First-principles data

## the reaction HfNBr3* + H* → HfNBr2* + HBr* on Hf/N-terminated HfN(100)
harmonic transition-state theory on r2SCAN+rVV10//rev-vdW-DF2 results
remark: the same calculation in rev-vdW-DF2 missed its lab check on barriers; freeing the products takes more than this barrier; a much lower path may exist; the path's real top is probably higher; only an estimate, as no saddle converged; a reactant or product has no intact minimum
log10 of the forward rate constant in site⁻¹ s⁻¹ at 200 °C and unit coverages: -20.1
log10 of the forward rate constant in site⁻¹ s⁻¹ at 300 °C and unit coverages: -14.3
log10 of the forward rate constant in site⁻¹ s⁻¹ at 400 °C and unit coverages: -10.2

## Ir(111)-(2×2)-O (θ = 1/4, fcc sites), surface Ir atom (bonded to 9 Ir, and to Cl of the adsorbate; 1.2 Å below the adsorbate-free surface's top heavy atom; one of 2 alike) beside intact adsorbed MoCl5, surface concentration Γ = 0.98 nm⁻²
PBEsol ΔSCF on r2SCAN+rVV10 geometries results
remark: its lab check passed, but had no case like this; may be in another magnetic state; at best metastable, as a reacted form is lower; a bond of the surface opens
Ir 4f7/2 BE (vs. EF, one-point calibration to experiment): 60.48 eV
ΔEB(Ir 4f7/2) relative to the substrate line: -0.32 eV

## SiH2I2* → SiHI2* + H* step on Si-terminated NbSi2(10-12) at a CH3O precoverage of 7.8 nm⁻², in-plane cell area 1.53 nm²
optB88-vdW//rev-vdW-DF2 results
remark: the same calculation in rev-vdW-DF2 missed its lab check on clean surfaces' barriers; the barrier may be too high, as the path starts above the reactants' lowest state; the surface itself rearranges; the layer rearranges into a higher form than its reference, and a lower one may exist; the barrier may be too low, as DFT didn't follow the whole path
TS energy vs. gas-phase reactant: 0.93 eV

## amorphous indium gallium oxide with an atomic In:Ga ratio of 1:2, O atom (neighbours Ga at 1.80 Å (which has 4 O), Ga at 1.85 Å (4 O), In at 2.39 Å (6 O)), pristine structure from quench run 6, 1 eV line broadening, absolute energy scale set by the measured peak of ZnO
r2SCAN with half a core hole results
remark: such values missed their lab check; a learned potential made the glass
E_onset (O K-edge, σ = 0.25 Mb): 532.50 eV
centroid energy of the O K-edge absorption spectrum between 528 and 548 eV: 538.72 eV
energy position of peak 1 of 4 in the O K-edge X-ray absorption near-edge structure: 534.7 eV
E_peak (O K-edge XAS, 2nd of 4 peaks): 538.2 eV
E_peak (O K-edge absorption, peak 3 of 4): 541.5 eV
O K-edge XAS peak position (4th of 4 peaks): 545.0 eV